Simulation summary

Within PBE, substitutional N on the S site (next to 2 Zn) in Cd$_2$MgO$_2$S$_2$Zn (Amm2) (1 in 8) is found to have a lattice constant a of 3.744 angstrom, a b of 8.773 angstrom, a length of lattice vector c of 9.265 angstrom, an average distance from the dopant site to its 2 nearest neighbors of 1.979 angstrom and a per-atom volume change ΔV/V$_0$ of -2.879 %.
Within PBE, Hf$_4$SiZn (I422) is found to have a lattice constant a of 6.628 angstrom, a length of lattice vector c of 5.262 angstrom, a density ρ of 11.60 g/cm³, a mean nearest-neighbour distance of 2.764 angstrom and a shortest interatomic contact of 2.631 angstrom.
In the lab, CaCuO2 (P4/mmm) shows a = 3.85, c = 3.16 Å (tetragonal). Within r2SCAN, infinite-layer CaCuO$_2$ is found to have a lattice constant a of 3.834 angstrom and a length of lattice vector c of 3.163 angstrom.
Within PBE, substitutional Te on the Sb site (site 1 of 5) in GaIn$_4$Sb$_5$ (R3m) (6.67% Te) is found to have a lattice constant a of 4.657 angstrom, a length of lattice vector c of 57.04 angstrom, an average distance from the dopant site to its 4 nearest neighbors of 2.981 angstrom and a per-atom volume change ΔV/V$_0$ of 1.308 %.
Ge$_2$N$_4$Si (Pm) was studied in PBEsol, where its lattice constant a equals 7.934 angstrom, its b equals 3.038 angstrom and its length of lattice vector c equals 7.949 angstrom.
Within PBE, a sheet of Ge4Se3S is found to have a lattice constant a of 7.848 angstrom, a b of 8.559 angstrom and a thickness t measured between outermost atomic centres of 2.588 angstrom.
C substituting for N (next to 3 Hf and 3 Zr) in HfZrTiN3 (P3m1) (1 in 12) was studied in PBE, where its lattice constant a equals 3.178 angstrom, its length of lattice vector c equals 7.717 angstrom, its average distance from the dopant site to its 6 nearest neighbors equals 2.269 angstrom and its per-atom volume change ΔV/V$_0$ equals 0.641 %.
Within PBEsol, elemental tin (P6$_3$/mmc) is found to have a lattice constant a of 4.616 angstrom and a length of lattice vector c of 15.10 angstrom.
Within PBE, MnO$_4$V (Pmn2$_1$) is found to have a lattice constant a of 2.865 angstrom, a b of 9.338 angstrom, a length of lattice vector c of 4.769 angstrom, a density ρ of 4.421 g/cm³, a mean nearest-neighbour distance of 1.895 angstrom and a shortest interatomic contact of 1.880 angstrom.
Substitutional Zn on the Al site in AlGaInSb$_3$ (P3m1) (1 in 4) was studied in PBEsol, where its lattice constant a equals 4.405 angstrom, its length of lattice vector c equals 10.89 angstrom, its average distance from the dopant site to its 4 nearest neighbors equals 2.617 angstrom and its per-atom volume change ΔV/V$_0$ equals -1.049 %.
Substitutional I on the Te site in ruthenium ditelluride (Pa-3) (1 in 16) was studied in r2SCAN, where its lattice constant a equals 6.446 angstrom, its average distance from the dopant site to its 4 nearest neighbors equals 2.777 angstrom and its per-atom volume change ΔV/V$_0$ equals 0.297 %.
Experiment gives YAs (Fm-3m) a = 5.786 Å (NaCl type) and a density of 5.59 g/cm³ (298 K). rocksalt yttrium monoarsenide was studied in PBEsol, where its lattice constant a equals 5.750 angstrom, its density ρ equals 5.723 g/cm³, its mean nearest-neighbour distance equals 2.875 angstrom and its average distance from As to its 6 nearest neighbors equals 2.875 angstrom.